With RPBE//rev-vdW-DF2, we obtain for HI* + O* → OH* + I* on an Si-terminated tetragonal-phase MoSi2(112) slab (remark: not checked against measurements) a reaction energy E_rxn, non-interacting separate adsorbates of -1.97 eV. Calculations on wurtzite ZnO with Na on 16.7% of the cation sites and Al on 16.7% of the cation sites (stress-free, one quasi-random Zn32Na8Al8O48 cell) with r²SCAN (remark: not checked against measurements) yield a lattice constant a of 3.265 Å and a c-axis lattice parameter of 5.193 Å. Calculations on an adlayer of CH3C on Si-terminated ZrSi2(021) (axes c < a < b) (0.92 nm² cell) with rev-vdW-DF2 (remark: lies above a mixture of thinner and denser layers in rev-vdW-DF2) yield a surface work function at 7.6 adsorbates/nm² of 3.75 eV and a mean Bader partial charge summed over each adsorbate, at 7.6 adsorbates per square nanometer of -1.51 e. Calculations on a free-standing 0.56 nm diameter [111] nanowire of Au (Fm-3m) (10 atoms per repeat, 300 K, current along the wire) with r²SCAN (remark: not checked against measurements; partly reconstructed from the ideal cut) yield a G_ball of 3.00 G₀, a conductance per unit cross-section in the ballistic limit of 0.945 ×10¹⁵ S/m², a ratio of ballistic conductance per cross-sectional area to that of the bulk of 1.12 and a (σ/τ)/(σ/τ)_bulk at equal constant τ of 0.985. With DD-r2SCAN, we obtain for Ir replacing Si (IrSi) in 3C-SiC (lowest-energy structure taken separately for each charge) (remark: not checked against measurements) a (+/0) level relative to the valence band maximum of 2.03 eV, a pressure coefficient of ε(+1/0) − EV of 4 meV/GPa and a pressure coefficient of the energy separation from the (+1/0) level up to the CBM of -6 meV/GPa. Calculations on the reaction Ru(C5H5)* + H2 → RuH* + CpH on methylated amorphous SiO2 (a model of SiOCH), with 2.8 Si-CH3 and 1.4 OH per nm², carrying the product of O-H* + RuCp2 → O-Ru(C5H5)* + CpH (in-plane cell area 1.45 nm²) with optB88-vdW//r2SCAN+rVV10 (remark: not checked against measurements; one patch of a glass that a learned potential made; the slab may have a lower form) yield a reaction energy to the adsorbed products, relative to the separated reactants of -0.08 eV, an overall reaction energy, separated reactants to separated products of 3.18 eV and a desorption energy of the gaseous by-product of 3.26 eV. With HSE06 on r2SCAN geometries, we obtain for an O atom (bonded to 3 In and 1 Ga; 3.85 Å from the defect) at interstitial H (charge +1; as a hydroxyl; nearest metals Ga at 2.3 Å, Ga at 2.4 Å, In at 2.6 Å, Ga at 3.0 Å and Ga at 3.0 Å) in a-InGaZnO4 obtained at a quenching rate of 3 K ps⁻¹ (remark: such values missed their lab check; a learned potential made the glass) a ¹⁷O quadrupole coupling C_Q (eQV_zz/h) of 4.43 MHz. Calculations on the Cu-vacancy pair (CuZn–VZn) in zincite (ZnO) (charge +1, spin 2, about C1 symmetry, nucleus: O with 3 Zn at 1.90 to 1.91 Å, 3.77 Å from the atom with the most spin) with DD-PBE0 on HSE06 geometries (remark: the ground state is unsure; sensitive to the k-mesh) yield a ¹⁷O Fermi contact term of -3.00 MHz, a ¹⁷O anisotropic HFCC A_aniso (A∥ = A_iso + 2A_aniso) of -3.17 MHz, an eQV_zz/h at the ¹⁷O nucleus of 2.02 MHz and a Voronoi atomic spin population ρ of 0.079 electrons. Calculations on one Ag atom on free-standing monolayer h-BN with a single N vacancy with r2SCAN+rVV10 (remark: this method missed its lab check) yield a maximum binding energy over all sites, relative to the free atom (positive = bound) of 2.15 eV, a relative energy of the permeation transition state (reference: isolated atom) of 1.21 eV, an E_f at the lowest-energy site (μ_Ag = bulk Ag) of 1.01 eV, an energy change on moving one Ag atom from the bulk to the transition state for crossing the sheet of 4.38 eV, an energy at the most stable site relative to an adatom on the pristine sheet of -1.86 eV and a transition-state energy for passing through the sheet, relative to an adatom on the pristine sheet of 1.51 eV. Calculations on a surface N atom (bonded to 2 H and Si, and to Hf of the adsorbate; 0.1 Å above the adsorbate-free surface's top heavy atom) beside the adsorbed product of the step N-Hf(NMe2)3* + NH3 → N-Hf(NH2)(NMe2)2* + HNMe2 (earlier: Hf(NMe2)4 binds at N-H and loses NMe2 as HNMe2) on NH2- and NH-covered beta-phase Si3N4(0001) (6.0 and 6.0 per nm², respectively) (0.67 nm⁻² coverage) with PBEsol ΔSCF on r2SCAN+rVV10 geometries (remark: its lab check passed, but had no case like this; the product may have lower forms) yield a N 1s binding energy (referenced to the vacuum level of the adsorbate-free surface, calibrated to one measured line) of 402.59 eV and a ΔBE(N 1s) vs. the substrate peak of 2.04 eV. With HSE06 (partly with r2SCAN force constants) + T-matrix and Boltzmann transport, we obtain for Y replacing Sn (YSn) in tetragonal rutile SnO2 (-1 charge state, 1 × 10²⁰ defects per cm³, excluding phonon scattering by free carriers) (remark: the same calculation in r2SCAN missed its lab check on dopants that give free carriers; the defect's scattering is probably a little low) a mean defect-induced phonon scattering rate at 1.5 THz of 0.42 ns⁻¹, a mean defect-induced phonon scattering rate at 2 THz of 2.0 ns⁻¹, a mean defect-induced phonon scattering rate at 3 THz of 49 ns⁻¹, a mean defect-induced phonon scattering rate at 4 THz of 28 ns⁻¹, a mean defect-induced phonon scattering rate at 6 THz of 48 ns⁻¹ and a mean defect-induced phonon scattering rate at 8 THz of 65 ns⁻¹. With LDA, we obtain for rutile TiO2 with 1 Mg for Ti and 1 O vacancy in 8 formula units (lowest arrangement found, (001) film at +2% biaxial strain, space group Cm, the ideal rutile cell's axes a ≤ b) (remark: not checked against measurements; functionals disagree on whether it's polar; undoped rutile TiO2 comes out much too soft; includes local shifts around the defects) an average polar displacement of Ti along a of 0.003 Å, an average polar shift of Ti in the b direction of 0.003 Å, a mean Ti polar displacement along the c axis of 0.091 Å and a polarization P from ionic displacements and formal charges of 14.8 μC/cm². Calculations on the aqueous Si(OH)F2-CH2SiH3 + H2O reaction (Si–C cleavage, cluster model of SiC or SiCO) (alt. to lowest path found, associative mechanism, pure H₂O, 3 additional explicit H₂O) with r2SCAN-D4/SMD//B3LYP-D4 (remark: this method missed its lab check) yield a free energy of activation ΔG_act (25 °C, max. rise from reactants or any prior minimum) of 144.5 kJ/mol. With r²SCAN, we obtain for ZrO2 (polar orthorhombic Pca2₁) doped with Ca on 6.25% of the cation sublattice and charge-balanced by vacancies on 3.12% of O sites (zero pressure, one Zr30Ca2O62 SQS) (remark: not checked against measurements; the polar phase is strongly distorted) a tr(ε∞)/3 of 4.90. Calculations on the CCHCHCC adsorbate on Rh(211) with RPBE//rev-vdW-DF2 (remark: the same calculation in rev-vdW-DF2 missed its lab check) yield a formation energy relative to CH4(g) and H2(g) of 6.84 eV. With r2SCAN-D4//ωB97X-D3(BJ), we obtain for dissociative electron attachment to gas-phase TaFCl4 yielding TaCl4⁻ + F (remark: not checked against measurements; a ground state's spin is unsure) a thermodynamic threshold (T = 0 K) of 3.81 eV. With r2SCAN with spin–orbit coupling + Boltzmann transport with a constant mean free path, we obtain for La3Ge3Cl2 (C2/m) (r2SCAN-relaxed structure, b < c < a) (remark: the same calculation in r2SCAN missed its lab check; without dispersion, so weakly bound layers or chains may lie too far apart; the mean Hall coefficient's sign depends on the scattering that is assumed; so anisotropic that a polycrystal's value can lie far from the mean) an ordinary ⟨RH⟩ (295 K, B → 0, orientation average) of 7.73 ×10⁻¹⁰ m³/C. Calculations on substitutional F (FC) in diamond (C) (net charge: -1, number of unpaired electrons: 2) with r²SCAN yield a F off-centering distance d_off of 0.47 Å. With transition-state theory on optB88-vdW//r2SCAN+rVV10, we obtain for the reaction MoOCl4 → MoCl4* + O* at a full inhibitor layer of aniline (bound by aniline → C6H6N* + ½ H2; 2.6 per nm²) on clean Mo(110) surface (10 Pa gas pressure, 1.54 nm² cell) (remark: not checked against measurements; each molecule is taken to wait as the bound ion; from a constrained structure, not a true saddle; the adsorbed precursor is ionized, so this holds only at about one per cell; with estimated vibrations) an Arrhenius activation energy for reaction from the adsorbed state (400 °C) of 1.73 eV, a log10 of the rate constant from the adsorbed state in s⁻¹ at 400 °C of -0.8 and a log10 of the forward turnover frequency in s⁻¹ at 400 °C, neglecting the reverse reaction of -0.8. With r2SCAN ΔSCF on r2SCAN+rVV10 geometries, we obtain for a Ga atom (bonded to 3 Cl, and to O of the surface) of intact adsorbed GaCl3 on amorphous Al2O3 surface with OH at an areal density of 7.2 nm⁻² (0.90 nm⁻² coverage) (remark: its lab check passed, but had no case like this; one small patch, and a learned potential made the glass; the surface is metastable, as it has a lower form; its calibration, in a metal, may not carry over; a bond of the surface opens) a Ga 2p3/2 binding energy (referenced to the vacuum level of the adsorbate-free surface, calibrated to one measured line) of 1123.59 eV. Calculations on the gas-phase reaction Ir(MeCp)(cod) → IrH(cod) + cyclo[C(CH2)CHCHCHCH] (cod: 1,5-cyclooctadiene) with PBE0-D3(BJ) (remark: not checked against measurements) yield a reaction enthalpy ΔrH at T = 298 K of 368.2 kJ/mol and an entropy change on reaction at a temperature of 298 K and a pressure of 1 bar of 190 J/(mol K). Calculations on the product complex of the gas-phase protolysis Ru(EtCp)(dmpd) + HI → Ru(EtCp)I + Hdmpd (singlet; Hdmpd: 2,4-dimethyl-1,3-pentadiene, dmpd: 2,4-dimethylpentadienyl) with r2SCAN-D4//ωB97X-D3(BJ) (remark: not checked against measurements) yield an enthalpy minus the summed enthalpies of the isolated reactants, all at 298 K of -96.3 kJ/mol. Calculations on the band of the bend of SiH bonded to three Si (2 modes per cell) at the reacting site after the step Si-H* + HfCp(NMe2)3 → Si-Hf(C5H5)(NMe2)2* + HNMe2 on hydrogen-terminated silicon (100)-(2×1) with one hydrogen atom at each end of every dimer (1.2 nm² per periodic cell) with rev-vdW-DF2 (remark: the product may have lower forms) yield an intensity-weighted mean harmonic frequency of 606 1/cm. With harmonic transition-state theory on RPBE//rev-vdW-DF2, we obtain for the reaction CH3N(C)CH2CH2N(CH)CH3* → CH3N(C)CH2CH2NCH3* + CH* on Al/Ni-terminated NiAl(110) a decadic logarithm of the forward rate coefficient in s⁻¹ at 200 °C of 7.4, a decadic logarithm of the forward rate coefficient in s⁻¹ at 300 °C of 8.4, a decadic logarithm of the forward rate coefficient in s⁻¹ at 400 °C of 9.2 and a log10 of the site-normalized backward rate constant in s⁻¹ at unit coverages, 300 °C of 6.8.